Within HSE06@PBE, BeSiP2(11-20) (R3m, no. 160) (10.8 Å film) is found to have a conduction band minimum below the vacuum level of 4.85 eV.

Within vdW-DF-cx, a sheet of InTaS2Se2 (Pm) (3 layers) (remark: doubtful: the smearing may have much effect on the result) is found to have a conduction band minimum below the vacuum level of 5.73 eV.

A neutral S vacancy in a sheet of MoS2 (under +1.5% of biaxial strain in its plane, 36-atom cell) was studied in PBE, where its conduction band minimum below the vacuum level equals 4.74 eV.

Within PBEsol, Li2CuAlAs2(11-20) (R3m, no. 160) (8.3 Å film) is found to have a conduction band minimum below the vacuum level of 3.44 eV.

Within LDA, SnGe(10-10) (P6_3mc, no. 186) (7.4 Å film, hydrogen-capped) is found to have a conduction band minimum below the vacuum level of 3.85 eV.

MgTaNbO6(1 0 0) (P-42_1m, no. 113) (7.1 Å film) was studied in PBEsol, where its conduction band minimum below the vacuum level equals 5.18 eV.

Within PBE, the (010) surface of TiVO4 (Cmmm) (6.6 Å film) is found to have a conduction band minimum below the vacuum level of 5.22 eV.

In3Ga2PAs4(1 0 0) (Imm2, no. 44) (4.2 Å film) was studied in PBE, where its conduction band minimum below the vacuum level equals 3.89 eV.